Calculated properties

Q: What does HSE give for the v_{In} defect in wurtzite InAs (P6_3mc)?
A: The transition level above valence band (+3/+1) is 0.10 eV and the transition level below conduction band (+3/+1) is 0.37 eV.

Task: estimate the r2SCAN+rVV10 result for the 121Sb Mössbauer spectrum of Tl3Bi2SbTe6 (C2/m).
Answer: quadrupole coupling (Sb) 0.25 mm/s, field gradient Vzz (Sb) -0.58 ×10²¹ V/m² and field gradient's asymmetry (Sb) 0.37

Q: What does HSE give for the Co_{i} defect in Zr18.18Al18.18O63.64 glass (avg. over sites) (remark: this method missed its lab check; a learned potential made the glass; only 3 of 6 sites gave a value)?
A: The vertical level above valence band (charge +4 to +3) is 1.28 eV and the vertical level below conduction band (charge +4 to +3) is 4.05 eV.

Task: estimate the r2SCAN with HSE06 band edges result for the Sn_{Bi} defect in Ti3Bi6TeO18 (P1) (1a (0, 0, 0), allowed μi giving the lowest defect ΔHf).
Answer: formation energy with Fermi level at valence band top (charge +1) -0.06 eV

Q: What does HSE06+SOC give for MgIn2Se4 (R-3m)?
A: The undoped Seebeck coefficient (a, 600 K) is -792 μV/K and the undoped Seebeck coefficient (c, 600 K) is -1022 μV/K.

Q: What does r²SCAN give for Al3PtLa2CaGe2 (Amm2)?
A: The field gradient Vzz (Pt) is -3.09 ×10²¹ V/m² and the field gradient's asymmetry (Pt) is 0.94.

Q: What does r²SCAN give for Ir-193 Mossbauer data on Ir4Mg (I4/m)?
A: The quadrupole splitting (Ir) is 1.23 mm/s, the field gradient Vzz (Ir) is 7.44 ×10²¹ V/m² and the field gradient's asymmetry (Ir) is 0.67.

Task: estimate the r2SCAN with HSE06 band edges result for the F_{S} defect in CuLa3O2S3 (Pnma) (Wyckoff 4c, x = 0.09, y = 0.25, z = 0.43, in the chemical potential limit that most favors the defect) (remark: further charges may be stable).
Answer: formation energy with Fermi level at valence band top (charge +1) 0.30 eV